1. AlPO4 (aluminum phosphate) (Fddd), compare: structure: PBE against the same structure energy with respect to the lower-energy polymorph reported for the trial (PBE) 2 meV per atom
2. NaAlS2 (R-3m), compare: structure: PBE against the same structure energy with respect to the lower-energy polymorph reported for the trial (PBE) 44 meV per atom
3. GdPd2Sn (Fm-3m), compare: structure: PBE against the same structure energy with respect to the lower-energy polymorph reported for the trial (PBE) 29 meV per atom
4. KNi2P2 (I4/mmm), compare: structure: PBE against the same structure energy with respect to the lower-energy polymorph reported for the trial (PBE) 36 meV per atom